| Compound | Space group | Method | Remark | Energy of mixing from KAlSbH and KGaSbH in the R3m structure [meV/atom] |
|---|---|---|---|---|
| monoclinic K₃Al₂GaSb₃H₃ | Cm | r²SCANh | doubtful: it includes the strain energy of another functional's geometry | 1.144 |